Compound & Symmetry & Case & Theory & min. wavelength for anomalous dispersion (negative β$_{2}$) in a waveguide [nm] \\
\hline
double perovskite Ba$_{2}$MgWO$_{6}$ & - & - & MPB, on r2SCAN with the gap of HSE06 & 637 \\
orthorhombic La$_{2}$TiO$_{5}$ & - & - & MPB, on r2SCAN with the gap of HSE06 & 606 \\
Pb$_{2}$ZrTiO$_{6}$ & P4mm & - & MPB, on r2SCAN with the gap of HSE06 & 627 \\
Bi$_{3}$SbO$_{7}$ & P-1 & gap: G0W0 & MPB, on r2SCAN with the gap of G₀W₀@r2SCAN & 621 \\